Computed values

With GGA-PBEsol, we obtain for GaAlN₂ [Pm] (+1.2% biaxial strain in the (010) plane) (remark: doubtful) a direction-averaged hole mass mh (harmonic mean) of 0.635 m_e.
Calculations on BaHgFeAs₂ [F222] with GGA-PBE yield a D_calc of 7.408 g/cm3, an avg. NN distance rNN of 2.829 Å, a lattice constant a of 6.049 Å, a lattice parameter b of 6.058 Å, a c of 13.30 Å and an average of the 4 shortest interatomic distances from the Hg site of 2.664 Å.
With PBEsol0, we obtain for cubic SrZrO₃ [Pm3̄m] a calculated band gap of 5.53 eV.
Calculations on SnSi₂ [I4̄m2] (-1.6% biaxial strain in the (110) plane) with GFN1-xTB (tight binding) yield an energy difference ΔE with respect to the unstrained lattice of 4.005 meV per atom and an average in-plane stress (tensile positive) of -1.602 GPa.